r2SCAN+U predicts that spinel Fe2CaO4 has an elastic shear modulus of 39 GPa and an E-modulus of 108 GPa.